DFT results

With DFT-HSE06, we obtain for the (11-20) surface of NaCd4P3 [R-3m] (8.6 Å film) a specific surface energy of 0.56 J m-2. With DFT-HSE06, we obtain for the (101) surface plane of tetragonal PdNi<sub>2</sub>Al<sub>3</sub> [P4/mmm] (d<sub>slab</sub> = 11.1 Å) (remark: doubtful: it includes the strain energy of another functional's geometry) a specific surface energy of 2.11 J m-2. Calculations on the (100) surface plane of orthorhombic CaAuIn [Pnma] (d<sub>slab</sub> = 3.6 Å) with DFT-PBEsol yield a specific surface energy of 0.85 J m-2. With SevenNet-0 (machine-learned potential), we obtain for the (11-20) surface plane of rhombohedral ZnInF<sub>6</sub> [R-3] (d<sub>slab</sub> = 5.3 Å) a specific surface energy of 0.20 J m-2. Calculations on the (010) surface plane of monoclinic SnGe<sub>4</sub>C [Cm] (d<sub>slab</sub> = 5.7 Å) with DFT-r2SCAN yield a specific surface energy of 0.94 J m-2. With SCAN+rVV10, we obtain for the (010) surface plane of monoclinic La<sub>3</sub>NTeSe [P2<sub>1</sub>/m] (d<sub>slab</sub> = 4.2 Å) (remark: doubtful: it includes the strain energy of another functional's geometry) a specific surface energy of 0.82 J m-2. Calculations on the (010) surface plane of monoclinic Pb<sub>3</sub>CdSSe<sub>3</sub> [Cm] (d<sub>slab</sub> = 4.2 Å) with DFT-PBEsol yield a specific surface energy of 0.23 J m-2. Calculations on the (100) surface plane of tetragonal Cs<sub>2</sub>PdH<sub>4</sub> [P4<sub>2</sub>/mnm] (d<sub>slab</sub> = 15.3 Å) with DFT (LDA) (remark: doubtful: it includes the strain energy of another functional's geometry) yield a specific surface energy of 0.21 J m-2.